Calculated properties

At the DFT (r2SCAN) level, a neutral vacant oxygen site (Va_O) (site 3 of 4) in monoclinic LaO₄Ta (supercell of 24 atoms) shows an average displacement of first-nearest-neighbor atoms away from the defect site of -0.005 Å and a maximum host-atom displacement of 0.161 Å. At the DFT (LDA) level, an atomically thin sheet of 3R-MoSSe (layer count 1) (remark: doubtful) shows an E_vac − E_CBM of 4.56 eV. At the SCAN level, Sn3Si5 (space group Cm) shows a formation energy per atom of 0.24 eV/atom. At the PBEsol0 level, the Li₃PS₄ (100) surface (space group I4̄2m) (thickness t = 8.3 Å) shows an E_vac − E_CBM of 3.05 eV. At the DFT-PBEsol level, a neutral tin interstitial (Snᵢ) in Cs₂I₆Sn (space group Fm3̄m) (36 atoms per supercell, pure elements as reference) (remark: doubtful: it includes the strain energy of another functional's geometry) shows a formation energy E_f of -0.93 eV. According to mBJ, P substituting for Si (site 2 of 4) in SnSi7 (space group P-4m2) (1 in 28) has a calculated widest gap in the density of states around E_F of 0.578 eV and a calculated highest occupied to lowest unoccupied eigenvalue gap of 0.000 eV. According to DFT (r2SCAN), the L12 Ga₃Lu (111) surface (thickness t = 12.0 Å) has an average nearest-neighbor distance of 2.875 Å, a film thickness measured between the outermost atomic centers of 9.876 Å and a shortest interatomic contact of 2.792 Å. At the r2SCAN+D3(BJ) level, phosphorus replacing selenium (P_Se) (site 1 of 2) in alpha-AuSe (site fraction 1/12) shows an energy of substitution of 0.82 eV. According to optB88-vdW, a neutral Ta vacancy (site 1 of 3) in Ta3MoSe8 (space group P1) (24-atom cell, from the pure elements) (remark: doubtful: it includes the strain energy of another functional's geometry) has a formation energy E_f of 3.40 eV. According to DFT-PBEsol, the CoCu (112̄0) surface (space group P6̄m2) (thickness t = 6.1 Å) has a magnetization M of 0.84 μ_B/atom. At the DFT-PBEsol level, As₂BePb (space group R3m) shows an electronic DOS in a window of about ±0.4 eV centered on the Fermi energy of 0.153 states/eV per atom. According to DFT-PBE, the δ′-NNb (101̄0) surface (space group P6₃/mmc) (thickness t = 10.2 Å) has an electronic DOS in a window of about ±0.2 eV centered on the Fermi energy of 0.502 states/eV per atom. According to DFT-PBEsol, Zr4AgCu (space group C2/m) has an electronic DOS in a window of about ±0.2 eV centered on the Fermi energy of 0.669 states/eV per atom. At the PBE+D3(BJ) level, an atomically thin sheet of S₂Se₄Sn₂V (space group C2/m) (layer count 2) (remark: doubtful: the cells may differ in a second way, such as a distortion that only some of them made, so their differences needn't come from the stated change) shows a workfunction of 5.59 eV. According to PBE+D3(BJ), an atomically thin sheet of Hf₂S₆Zr (space group C2/m) (layer count 1) has a cleaving energy of 0.40 J/m2. According to DFT-PBE, platinum replacing cobalt (Pt_Co) in CoFe₇ (space group Im3̄m) (site fraction 1/4) has an electronic DOS in a window of about ±0.4 eV centered on the Fermi energy of 0.726 states/eV per atom, a spin polarization near the Fermi level of -3.21 %, a net spin magnetic moment per cell of 75.67 Bohr magnetons and a max. atomic spin moment m_s of 2.604 Bohr magnetons. According to DFT (LDA), CSi₃ (space group P4̄m2) has an electronic DOS in a window of about ±0.4 eV centered on the Fermi energy of 0.117 states/eV per atom. According to DFT (LDA), a (101)-oriented film of Sb₂Ti (≈11 Å thick, Sb → Sn substitution at the outermost Sb sites) has an electronic DOS in a window of about ±0.2 eV centered on the Fermi energy of 0.662 states/eV per atom. At the DFT-PBEsol level, AlMg₄Sb (space group R3̄m) shows a formation energy per atom of -0.09 eV/atom. According to DFT-PBEsol, the Cl₂Sr (010) surface (space group Pnnm) (thickness t = 16.6 Å) has an E_vac − E_CBM of 2.53 eV. At the HSE06@PBE level, the wurtzite BN (112̄0) surface (thickness t = 6.4 Å) shows a calculated bandgap of 5.07 eV. As measured, bulk BN (phase not stated) has a band gap of 6.4 eV (300 K, indirect). At the DFT-PBEsol level, a neutral vacant iodine site (Va_I) (2-fold site) in Cl₂IK (space group P2₁/c) (supercell of 32 atoms) shows a calculated widest gap in the density of states around E_F of 1.927 eV and a calculated highest occupied to lowest unoccupied eigenvalue gap of 0.247 eV. According to DFT-PBEsol, neutral silicon on the iridium site (Si_Ir) in IrPtSi₂ (space group P2₁/m) (32 atoms per supercell, pure elements as reference) has a formation energy E_f of 2.91 eV. According to DFT-PBEsol, CrCuFeNi (space group P4mm) has a volume per atom of 10.9 Å³/atom. At the PET-OMat-S (machine-learned potential) level, Al₂AsP (space group P4̄m2) shows a volume per atom of 22.2 Å³/atom. At the DFT-PBEsol level, the HgMgS₅Zn₃ (112̄0) surface (space group R3m) (thickness t = 7.8 Å) shows a γ_surf of 0.42 J/m2. At the PBE+D3(BJ) level, phosphorus replacing sulfur (P_S) (site 1 of 3) in S₃SeW₂ (space group P3m1) (dopant: P, 16.7%) (remark: doubtful) shows a net spin magnetic moment per cell of 0.148 Bohr magnetons and a max. atomic spin moment m_s of 0.075 Bohr magnetons. At the revTPSS level, a (0001)-oriented film of In₂O₃ (≈10 Å thick, In → Y substitution at the outermost In sites) shows an IP of 3.63 eV. At the DFT (LDA) level, a neutral vacant arsenic site (Va_As) (site 2 of 3) in Al₂As₃In₃P₂ (space group Cm) (supercell of 30 atoms) (remark: doubtful) shows a net spin magnetic moment per cell of 0.259 Bohr magnetons and a max. atomic spin moment m_s of 0.073 Bohr magnetons. At the HSE06@PBE level, a neutral vacant selenium site (Va_Se) (site 1 of 2) in Cd₂SSe (space group R3m) (supercell of 32 atoms) shows a calculated widest gap in the density of states around E_F of 1.680 eV and a calculated highest occupied to lowest unoccupied eigenvalue gap of 1.680 eV. At the DFT-PBEsol level, BiF3 (space group Pnma) shows a calculated bandgap of 4.99 eV. According to DFT-PBEsol, NaSbN2 (space group I-42d) has a bulk modulus B of 66 GPa.